Computed values

Q: What does PBEsol give for ZrO2 (Pca2₁) ((001) thin film, +1% biaxial misfit strain, collective polarization reversal with O²⁻ moving across the cation layers, via space group Pbcm) (remark: not checked against measurements)?
A: The activation barrier for ferroelectric switching is 138.4 meV per formula unit and the c-axis spontaneous polarization, half the polarization change on switching is 67.5 μC/cm2.

Q: What does LDA give for Li-Nb co-doped wurtzite GaN with 12.5% Li and 12.5% Nb on the cation sites (stress-free, one Ga36Li6Nb6N48 SQS, most favourable unconstrained ferroelectric reversal path identified in a cell of 48 f.u.) (remark: not checked against measurements; the saddle is unconfirmed)?
A: The activation barrier for ferroelectric switching is 68.9 meV per formula unit.

Task: estimate the PBEsol result for polar orthorhombic (Pca21) HfO2 with Sr on 3.12% of the cation sites and compensating vacancies on 1.56% of the O sites ((111) film at -2% biaxial strain, one quasi-random Hf31SrO63 cell, uniform polarization reversal with the polar and spacer layers swapping roles) (remark: not checked against measurements).
Answer: activation barrier for ferroelectric switching 59.5 meV per formula unit, energy of the switched state relative to the initial state, with the dopant sites unchanged 32.2 meV per formula unit and c-axis spontaneous polarization, half the polarization change on switching 52.4 μC/cm2

Task: estimate the r2SCAN+rVV10 result for polar orthorhombic (Pca21) ZrO2 with Al on 3.12% of the cation sites and F on 1.56% of the anion sites (stress-free, one quasi-random Zr31AlO63F cell, uniform polarization reversal through the tetragonal structure) (remark: not checked against measurements).
Answer: activation barrier for ferroelectric switching 37.8 meV per formula unit, energy of the switched state relative to the initial state, with the dopant sites unchanged 10.2 meV per formula unit and c-axis spontaneous polarization, half the polarization change on switching 49.2 μC/cm2

Q: What does HSE06 on r2SCAN+rVV10 geometries give for wurtzite GaN with Mg on 8.33% of the cation sites and Nb on 4.17% of the cation sites (stress-free, one quasi-random Ga42Mg4Nb2N48 cell, lowest unconstrained path found for polarization reversal in 48 formula units) (remark: not checked against measurements)?
A: The activation barrier for ferroelectric switching is 102.1 meV per formula unit.

Q: What does r²SCAN give for wz-AlN with a cation-site B concentration of 8.33% ((0001) film, equibiaxial strain -2%, one SQS realization (Al44B4N48), lowest unconstrained path found for polarization switching in 48 f.u.) (remark: not checked against measurements)?
A: The activation barrier for ferroelectric switching is 87.5 meV per formula unit.

Task: estimate the HSE06 on r2SCAN+rVV10 geometries result for ZrO2:Ca (Pca2₁, 3.12% cation-site substitution, 1.56% of O sites vacant for charge balance) (biaxially strained (-3%) (111) film, single Zr31CaO63 SQS, coherent polarization reversal, O-crossing path through Pbcm (cation planes traversed)) (remark: not checked against measurements).
Answer: activation barrier for ferroelectric switching 140.0 meV per formula unit

Q: What does HSE06 on r2SCAN+rVV10 geometries give for wurtzite AlN alloyed with La at 8.33% of cation sites, with La filling contiguous (0001) planes in turn (free of stress, Al44La4N48 per cell, easiest unconstrained route found for 180° polarization switching in 48 formula units) (remark: not checked against measurements)?
A: The activation barrier for ferroelectric switching is 66.1 meV per formula unit.

Q: What does r²SCAN give for wz-Al0.67Sc0.33N with a cation-site La concentration of 4.17% (no applied stress, one quasirandom Al30Sc16La2N48 supercell, single-domain homogeneous reversal by way of the h-BN-type structure) (remark: not checked against measurements)?
A: The activation barrier for ferroelectric switching is 139.9 meV per formula unit, the energy of the switched state relative to the initial state, with the dopant sites unchanged is 5.8 meV per formula unit and the c-axis spontaneous polarization, half the polarization change on switching is 108.0 μC/cm2.

Task: estimate the r2SCAN+rVV10 result for Hf0.5Zr0.5O2:Sc (Pca2₁, 6.25% cation-site substitution, 1.56% of O sites vacant for charge balance) (biaxially strained (-3%) (111) film, single Hf15Zr15Sc2O63 SQS, coherent polarization reversal, O-crossing path through Pbcm (cation planes traversed)) (remark: not checked against measurements).
Answer: activation barrier for ferroelectric switching 126.9 meV per formula unit, energy of the switched state relative to the initial state, with the dopant sites unchanged 11.1 meV per formula unit, c-axis spontaneous polarization, half the polarization change on switching 70.1 μC/cm2 and spontaneous polarization along the film normal 42.2 μC/cm2

Q: What does r²SCAN give for HfO2 (Pca2₁) ((111) thin film, -2% biaxial misfit strain, collective polarization reversal with O²⁻ moving across the cation layers, via space group Pbcm) (remark: not checked against measurements)?
A: The activation barrier for ferroelectric switching is 165.8 meV per formula unit and the c-axis spontaneous polarization, half the polarization change on switching is 67.5 μC/cm2.

Task: estimate the r2SCAN+rVV10 result for ZrO2:Y (Pca2₁, 6.25% cation-site substitution, 1.56% of O sites vacant for charge balance) ((001) thin film, in-plane biaxial strain +1%, one Zr30Y2O63 quasirandom supercell, homogeneous ferroelectric switching with the path passing through the tetragonal polymorph) (remark: not checked against measurements; the tetragonal structure is no minimum here, so the path may pass by others).
Answer: activation barrier for ferroelectric switching 34.1 meV per formula unit, energy of the switched state relative to the initial state, with the dopant sites unchanged 13.5 meV per formula unit and c-axis spontaneous polarization, half the polarization change on switching 44.8 μC/cm2

Q: What does LDA give for wz-ZnO with a cation-site Mg concentration of 25% (stress-free, one Zn36Mg12O48 SQS, most favourable unconstrained ferroelectric reversal path identified in a cell of 48 f.u.) (remark: not checked against measurements)?
A: The activation barrier for ferroelectric switching is 62.5 meV per formula unit.

Q: What does r²SCAN give for ZrO2:Gd (Pca2₁, 6.25% cation-site substitution, 1.56% of O sites vacant for charge balance) ((001) film with εxx = εyy = -2% in the film plane, one Zr30Gd2O63 SQS supercell, homogeneous reversal, former spacer layers carrying the polarization afterwards and former polar layers acting as spacers) (remark: not checked against measurements)?
A: The activation barrier for ferroelectric switching is 25.6 meV per formula unit, the energy of the switched state relative to the initial state, with the dopant sites unchanged is 12.9 meV per formula unit and the c-axis spontaneous polarization, half the polarization change on switching is 51.4 μC/cm2.

Task: estimate the r²SCAN result for ZrO2:Mn (Pca2₁, 9.38% cation-site substitution, 4.69% of O sites vacant for charge balance) (stress-free, one Zr29Mn3O61 SQS, most favourable unconstrained ferroelectric reversal path identified in a cell of 32 f.u.) (remark: not checked against measurements; a more distorted form of the stress-free polar phase is lower; its saddle is one of uniform reversal).
Answer: activation barrier for ferroelectric switching 12.1 meV per formula unit

Q: What does HSE06 on r2SCAN+rVV10 geometries give for Nb,N-codoped polar orthorhombic Hf0.5Zr0.5O2 (Pca2₁) with Nb on 12.5% of cation sites and N on 6.25% of anion sites (fully relaxed, one Hf14Zr14Nb4O60N4 SQS, uniform shift-across (SA) switching path through Pbcm, O passing through the cation planes) (remark: not checked against measurements)?
A: The activation barrier for ferroelectric switching is 154.8 meV per formula unit.

Task: estimate the r²SCAN result for polar orthorhombic (Pca21) ZrO2 with Y on 6.25% of the cation sites and Ta on 6.25% of the cation sites ((001) film, equibiaxial strain +2%, one SQS realization (Zr28Y2Ta2O64), lowest unconstrained path found for polarization switching in 32 f.u.) (remark: not checked against measurements; the path passes a structure below both polar states; its saddle is one of uniform reversal).
Answer: activation barrier for ferroelectric switching 3.6 meV per formula unit

Task: estimate the r²SCAN result for wz-GaN with a cation-site Sc concentration of 41.7% ((0001) film, equibiaxial strain +3%, one SQS realization (Ga28Sc20N48), lowest unconstrained path found for polarization switching in 48 f.u.) (remark: not checked against measurements).
Answer: activation barrier for ferroelectric switching 51.3 meV per formula unit

Q: What does HSE06 on r2SCAN+rVV10 geometries give for Hf0.5Zr0.5O2:Gd (Pca2₁, 6.25% cation-site substitution, 1.56% of O sites vacant for charge balance) (biaxially strained (-2%) (111) film, single Hf15Zr15Gd2O63 SQS, coherent polarization reversal, O-crossing path through Pbcm (cation planes traversed)) (remark: not checked against measurements)?
A: The activation barrier for ferroelectric switching is 157.4 meV per formula unit.

Task: estimate the PBEsol result for wz-GaN with a cation-site Gd concentration of 8.33% ((0001) film with εxx = εyy = 0% in the film plane, one Ga44Gd4N48 SQS supercell, all dipoles reversed together via the layered hexagonal structure) (remark: not checked against measurements).
Answer: activation barrier for ferroelectric switching 485.8 meV per formula unit and energy of the switched state relative to the initial state, with the dopant sites unchanged 0.4 meV per formula unit

Task: estimate the r2SCAN+rVV10 result for Hf0.5Zr0.5O2:Ga (Pca2₁, 6.25% cation-site substitution, 1.56% of O sites vacant for charge balance) ((001) film, equibiaxial strain 0%, one SQS realization (Hf15Zr15Ga2O63), lowest unconstrained path found for polarization switching in 32 f.u.) (remark: not checked against measurements).
Answer: activation barrier for ferroelectric switching 28.9 meV per formula unit

Task: estimate the r2SCAN+rVV10 result for wz-Al0.67Sc0.33N with a cation-site Ga concentration of 16.7% ((0001) film, equibiaxial strain +3%, one SQS realization (Al24Sc16Ga8N48), lowest unconstrained path found for polarization switching in 48 f.u.) (remark: not checked against measurements).
Answer: activation barrier for ferroelectric switching 50.8 meV per formula unit

Q: What does r2SCAN+rVV10 give for C-substituted Pca2₁ HfO2, 3.12% of cation sites (no applied stress, one quasirandom Hf31CO64 supercell, single-domain homogeneous reversal by way of the T phase (P4_2/nmc)) (remark: not checked against measurements; the tetragonal structure is distorted)?
A: The activation barrier for ferroelectric switching is 105.4 meV per formula unit, the energy of the switched state relative to the initial state, with the dopant sites unchanged is 0.0 meV per formula unit and the c-axis spontaneous polarization, half the polarization change on switching is 51.8 μC/cm2.

Q: What does LDA give for O-deficient orthorhombic Pca2_1 HfO2 with uncompensated vacancies on 1.56% of the O sites (Hf32O63 cell at zero stress, coherent polarization reversal via the tetragonal structure) (remark: not checked against measurements)?
A: The activation barrier for ferroelectric switching is 77.4 meV per formula unit, the energy of the switched state relative to the initial state, with the dopant sites unchanged is 0.1 meV per formula unit and the c-axis spontaneous polarization, half the polarization change on switching is 57.6 μC/cm2.

Task: estimate the HSE06 on r2SCAN+rVV10 geometries result for wurtzite GaN with silicon substituted on 18.8% of cation sites and a compensating cation-vacancy concentration of 6.25% of cation sites (no applied stress, one quasirandom Ga36Si9N48 supercell, single-domain homogeneous reversal by way of the h-BN-type structure) (remark: not checked against measurements).
Answer: activation barrier for ferroelectric switching 425.7 meV per formula unit

Task: estimate the HSE06 on r2SCAN+rVV10 geometries result for wurtzite AlN ((0001) film at +1% biaxial strain, lowest unconstrained path found for polarization reversal in 48 formula units) (remark: not checked against measurements).
Answer: activation barrier for ferroelectric switching 89.1 meV per formula unit

Q: What does HSE06 on r2SCAN+rVV10 geometries give for wz-GaN with a cation-site Nd concentration of 4.17% (no applied stress, one quasirandom Ga46Nd2N48 supercell, single-domain homogeneous reversal by way of the h-BN-type structure) (remark: not checked against measurements)?
A: The activation barrier for ferroelectric switching is 464.3 meV per formula unit.

Q: What does r²SCAN give for wz-ZnO with a cation-site Be concentration of 8.33% (stress-free, one Zn44Be4O48 SQS, most favourable unconstrained ferroelectric reversal path identified in a cell of 48 f.u.) (remark: not checked against measurements)?
A: The activation barrier for ferroelectric switching is 57.2 meV per formula unit.

Task: estimate the r2SCAN+rVV10 result for ZrO2:Zn (Pca2₁, 6.25% cation-site substitution, 3.12% of O sites vacant for charge balance) (no applied stress, one quasirandom Zr30Zn2O62 supercell, single-domain homogeneous reversal by way of the T phase (P4_2/nmc)) (remark: not checked against measurements).
Answer: activation barrier for ferroelectric switching 12.0 meV per formula unit, energy of the switched state relative to the initial state, with the dopant sites unchanged 1.0 meV per formula unit and c-axis spontaneous polarization, half the polarization change on switching 44.4 μC/cm2

Task: estimate the r2SCAN+rVV10 result for polar orthorhombic (Pca21) Hf0.5Zr0.5O2 with Ca on 3.12% of the cation sites and compensating vacancies on 1.56% of the O sites ((001) film at -3% biaxial strain, one quasi-random Zr16Hf15CaO63 cell, uniform polarization reversal through the tetragonal structure) (remark: not checked against measurements).
Answer: activation barrier for ferroelectric switching 53.3 meV per formula unit, energy of the switched state relative to the initial state, with the dopant sites unchanged 24.3 meV per formula unit and c-axis spontaneous polarization, half the polarization change on switching 57.3 μC/cm2

Task: estimate the LDA result for O-deficient orthorhombic Pca2_1 HfO2 with uncompensated vacancies on 1.56% of the O sites ((001) film at +2% biaxial strain, Hf32O63 cell, uniform polarization reversal with oxygen crossing the cation planes, through Pbcm) (remark: not checked against measurements).
Answer: activation barrier for ferroelectric switching 142.1 meV per formula unit, energy of the switched state relative to the initial state, with the dopant sites unchanged 0.0 meV per formula unit and c-axis spontaneous polarization, half the polarization change on switching 67.5 μC/cm2

Task: estimate the HSE06 on r2SCAN+rVV10 geometries result for Na-Al co-doped wurtzite ZnO with 16.7% Na and 16.7% Al on the cation sites (no applied stress, one quasirandom Zn32Na8Al8O48 supercell, single-domain homogeneous reversal by way of the h-BN-type structure) (remark: not checked against measurements).
Answer: activation barrier for ferroelectric switching 89.5 meV per formula unit